Computed values

Calculations on TiWO5 in Cc, monoclinic with PBE+U yield a hole mass (harmonic mean over directions) of 3.334 m_e.
Calculations on KAs4O6I in P6/mmm (+1.5% biaxial strain in the (0001) plane) with PBE yield a hole mass (harmonic mean over directions) of 1.152 m_e, an energy relative to the unstrained cell of 4.247 meV/atom and a mean in-plane stress, positive in tension of 2.348 GPa.
Calculations on Ti4Co7Ge6 in Im-3m, cubic (at 1.5 GPa) with PBE yield a density of states within about 0.4 eV of the Fermi level of 0.660 states/eV per atom.
Calculations on a sheet of GeS with PBE (remark: doubtful: it relaxed to a cell whose proportions differ from the given one's by over 8%) yield an ionization energy of 5.07 eV.